NbMoIr2Si2 (Pmc2_1) by PBEsol => net magnetic moment 0.1 μB per atom
NiIn2O4 (Fd-3m) by PBE => net magnetic moment 0.3 μB per atom
PtNi2(001) surface (Immm), 3.9 Å thick by PBE => net magnetic moment 0.7 μB per atom
Nd2SbO2 (I4/mmm) by WC => net magnetic moment 1.2 μB per atom
Heusler TiFe2Sn (Fm-3m), (110) surface, 8.4 Å film by LDA => net magnetic moment 0.2 μB per atom
Ru2Al3, (001) slab, ≈7 Å thick, Al → Ni substitution at the outermost Al sites by PBE => net magnetic moment 0.4 μB per atom
V2MnFe (P4/mmm) by BLYP => net magnetic moment 0.1 μB per atom
Fe2O3 (R-3c) by WC => net magnetic moment 0.4 μB per atom [measured: Fe2O3 (γ, Fd-3m): saturation moment per atom = 0.46 μB (extrapolated to 0 K)]
L12 Fe3Ni (Pm-3m), (111) surface, 6.0 Å film by PBEsol (remark: doubtful) => net magnetic moment 2.2 μB per atom
NiCu(110) surface (C2/m), 4.8 Å thick by PBE => net magnetic moment 0.2 μB per atom
manganese(II) selenite (MnSeO3) (Pnma) by MS2 (remark: not the ground state) => net magnetic moment 1.0 μB per atom
FeCo2(001) surface (Cmcm), 10.2 Å thick by vdW-DF-cx => net magnetic moment 1.9 μB per atom
cobalt metal (Co), (110) slab, ~9 Å thick by PBE => net magnetic moment 1.7 μB per atom
CoNiCu (P3m1) by PBE => net magnetic moment 0.7 μB per atom
TiVO4 (Cmmm) by PBEsol => net magnetic moment 0.2 μB per atom
diiron carbide (Fe2C) (Pnnm) by PBEsol => net magnetic moment 1.0 μB per atom [measured: Fe2C (ε): saturation moment per atom = 1.15 μB]